{"formula": "Zn2Pt3O8", "sg": "C2/m", "xc": "r²SCAN", "remark": "without LO-TO splitting", "top optical phonon [cm-1]": 682}
{"formula": "Ba₃P₁₄", "sg": "P2₁/c", "case": "p-type carriers", "xc": "HSE06+SOC", "Seebeck coefficient at 900 K (doping 1e+18 per cm³) [μV/K]": 757, "Seebeck coefficient at 900 K (doping 1e+19 per cm³) [μV/K]": 559, "Seebeck coefficient at 900 K (doping 1e+20 per cm³) [μV/K]": 361, "Seebeck coefficient at 900 K (doping 1e+21 per cm³) [μV/K]": 170}
{"formula": "TaRu3", "sg": "I4/mmm", "xc": "r²SCAN", "rms displacement at 298 K (Ta, c) [Å]": 0.064, "rms displacement at 298 K (Ta, perpendicular to c) [Å]": 0.063, "rms displacement at 298 K (Ru, c) [Å]": 0.059, "rms displacement at 298 K (Ru, perpendicular to c) [Å]": 0.061}
{"formula": "ordered Mg₀.₇₅Zn₀.₂₅Te", "sg": "P4̄3m", "case": "p-type carriers", "xc": "r2SCAN+SOC", "Seebeck coefficient at 900 K (doping 1e+18 per cm³) [μV/K]": 685, "Seebeck coefficient at 900 K (doping 1e+19 per cm³) [μV/K]": 487, "Seebeck coefficient at 900 K (doping 1e+20 per cm³) [μV/K]": 293, "Seebeck coefficient at 900 K (doping 1e+21 per cm³) [μV/K]": 127}
{"formula": "SrUP2S8", "sg": "P42/mbc", "case": "at 600 K", "xc": "r2SCAN+rVV10", "median free path (heat carriers) [nm]": 29, "median speed (heat carriers) [km/s]": 2.0, "median lifetime (heat carriers) [ps]": 13}
{"formula": "CaGaO(BO3)", "sg": "Ccc2", "xc": "r²SCAN", "remark": "signs depend on the cell's orientation", "piezoelectric strain coefficient (d15) [pC/N]": 1.9, "piezoelectric strain coefficient (d24) [pC/N]": 7.9, "piezoelectric strain coefficient (d31) [pC/N]": 0.5, "piezoelectric strain coefficient (d32) [pC/N]": 4.1, "piezoelectric strain coefficient (d33) [pC/N]": -1.4}
{"formula": "Ba₃ZnSb₂O₉", "sg": "P6₃/mmc", "xc": "r²SCAN", "rms displacement along one axis at 298 K (Ba) [Å]": 0.088, "rms displacement along one axis at 298 K (Zn) [Å]": 0.079, "rms displacement along one axis at 298 K (Sb) [Å]": 0.063, "rms displacement along one axis at 298 K (O) [Å]": 0.101}
{"formula": "InGeSe₃", "sg": "P3̄1m", "xc": "r2SCAN+SOC", "remark": "The undoped crystal's own electrons and holes change the coefficient by 10 μV/K or more up to 10¹⁸ per cm³ at 900 K, and the second set's often at heavier doping and lower temperature too. Those values hang on the gap, and on giving electrons and holes the same relaxation time. r2SCAN usually makes a gap too narrow. HSE06 gives these bands a gap of 1.38 eV", "undoped conductivity over relaxation time (a, 600 K) [×10¹⁸ per Ω m s]": 0.00033, "undoped conductivity over relaxation time (a, 900 K) [×10¹⁸ per Ω m s]": 0.017, "undoped conductivity over relaxation time (c, 600 K) [×10¹⁸ per Ω m s]": 0.00026, "undoped conductivity over relaxation time (c, 900 K) [×10¹⁸ per Ω m s]": 0.013}
{"formula": "inverse perovskite Ba₃SiO", "case": "n-type carriers", "xc": "r2SCAN+SOC", "remark": "The undoped crystal's own electrons and holes change the coefficient by 10 μV/K or more up to 10¹⁹ per cm³ at 600 K and up to 10¹⁹ at 900 K, and the second set's often at heavier doping and lower temperature too. Those values hang on the gap, and on giving electrons and holes the same relaxation time. r2SCAN usually makes a gap too narrow. HSE06 gives these bands a gap of 0.60 eV", "Seebeck coefficient at 600 K (doping 1e+18 per cm³) [μV/K]": -190, "Seebeck coefficient at 600 K (doping 1e+19 per cm³) [μV/K]": -320, "Seebeck coefficient at 600 K (doping 1e+20 per cm³) [μV/K]": -171, "Seebeck coefficient at 600 K (doping 1e+21 per cm³) [μV/K]": -72}
{"formula": "CoMnO4", "sg": "Pmc21", "xc": "r2SCAN+U+rVV10", "isochoric specific heat at 298 K [J/(g K)]": 0.571}
{"formula": "Li₂TeO₄", "sg": "P4₁22", "xc": "r²SCAN", "rms displacement at 298 K (Li, c) [Å]": 0.126, "rms displacement at 298 K (Li, perpendicular to c) [Å]": 0.111, "rms displacement at 298 K (Te, c) [Å]": 0.065, "rms displacement at 298 K (Te, perpendicular to c) [Å]": 0.065, "rms displacement at 298 K (O, c) [Å]": 0.087, "rms displacement at 298 K (O, perpendicular to c) [Å]": 0.084}
{"formula": "SrHfO₃", "sg": "Imma", "case": "n-type carriers", "xc": "HSE06+SOC", "Seebeck coefficient at 600 K (doping 1e+18 per cm³) [μV/K]": -541, "Seebeck coefficient at 600 K (doping 1e+19 per cm³) [μV/K]": -344, "Seebeck coefficient at 600 K (doping 1e+20 per cm³) [μV/K]": -166, "Seebeck coefficient at 600 K (doping 1e+21 per cm³) [μV/K]": -76}